DFT results

Calculations on Li2TeIBr5 (space group Cm) (+2% uniaxial strain along [100], other dimensions held) with r²SCAN+D3(BJ) yield a lowest zone-centre optic mode frequency (negative when imaginary) of 57.17 1/cm. With MACE-MPA-0 (machine-learned potential), we obtain for Sr2RuCdO6 (space group C2/m) a lowest zone-centre optic mode frequency (negative when imaginary) of 63.17 1/cm. With MACE-MPA-0 (machine-learned potential), we obtain for In2SeMoO8 (space group Cmmm) a lowest zone-centre optic mode frequency (negative when imaginary) of -303.1 1/cm. Calculations on Cs2AuBr (space group P4/mmm) with DFT-PBEsol yield a lowest zone-centre optic mode frequency (negative when imaginary) of 41.59 1/cm, a direction-averaged optical dielectric constant of 4.198, a directionally averaged long-wavelength refractive index of 2.049 and a birefringence (ne − no) of -0.063. With DFT (r2SCAN), we obtain for BaZnOSe (space group P63mc) (at the lattice parameters of BaZnOS) a lowest zone-centre optic mode frequency (negative when imaginary) of 55.16 1/cm, a direction-averaged optical dielectric constant of 5.013, a directionally averaged long-wavelength refractive index of 2.239 and a birefringence (ne − no) of -0.238. Calculations on Rb2In2PbSn (space group P4mm) (+3.6% shear strain between [001] and [110]) with DFT (r2SCAN) yield a lowest zone-centre optic mode frequency (negative when imaginary) of 28.55 1/cm. With DFT (r2SCAN), we obtain for CuSi (space group Immm) (at 5 GPa) a lowest zone-centre optic mode frequency (negative when imaginary) of 98.38 1/cm. Calculations on B5N4As (space group I-4) with PET-MAD-S 1.6+D3(BJ) (machine-learned potential) yield a lowest zone-centre optic mode frequency (negative when imaginary) of 391.4 1/cm, a Tr(κL)/3 at 300 K of 71.45 W/m-K, an in-plane (⊥ c) lattice thermal conductivity at 300 K of 70.82 W/m-K, a κL along the c axis at 300 K of 72.71 W/m-K and an average lattice thermal conductivity of the isotopically pure crystal at 300 K of 75.23 W/m-K. Calculations on Na3TaSe2Po2 (space group Fmm2) with PET-MAD-S 1.6 (machine-learned potential) yield a lowest zone-centre optic mode frequency (negative when imaginary) of 48.08 1/cm. With DFT (r2SCAN), we obtain for Ba2Fe2Rh2SbAs3 (space group C2) a lowest zone-centre optic mode frequency (negative when imaginary) of 69.74 1/cm. Calculations on L12 MnNi3 (space group Pm-3m) (-1% uniaxial strain along [001]) with PET-OMat-S (machine-learned potential) yield a lowest zone-centre optic mode frequency (negative when imaginary) of 208.7 1/cm. With DFT-PBEsol, we obtain for Y2Ag2ZnHgGa4 (space group C222) a lowest zone-centre optic mode frequency (negative when imaginary) of 42.06 1/cm. Calculations on tantalum monoboride (space group Cmcm) (+3% shear deformation between [100] and [010]) with hybrid DFT (HSE06) yield a lowest zone-centre optic mode frequency (negative when imaginary) of 165.5 1/cm. With r²SCAN+D3(BJ)-ATM, we obtain for aluminum orthoniobate (space group F-43m) a lowest zone-centre optic mode frequency (negative when imaginary) of 29.19 1/cm, a direction-averaged optical dielectric constant of 2.224, a directionally averaged long-wavelength refractive index of 1.491 and a birefringence (ne − no) of 0.000. With DFT (r2SCAN), we obtain for K2NaLiZn2O4 (space group Cm) (at the lattice parameters of Rb2NaLiZn2O4) a lowest zone-centre optic mode frequency (negative when imaginary) of 58.85 1/cm, a direction-averaged optical dielectric constant of 3.186 and a directionally averaged long-wavelength refractive index of 1.785. With Stillinger-Weber (force field), we obtain for Hg2Zn3S4Se (space group Imm2) a lowest zone-centre optic mode frequency (negative when imaginary) of 36.53 1/cm.